diamond cubic Si, vanadium in an interstitial position, spin-5/2 center with charge 0 and near-Td symmetry by r2SCAN on HSE06 geometries (remark: the ground state is unsure) → total net spin on silicon atoms 2.29 electrons, total net spin on vanadium atoms 2.71 electrons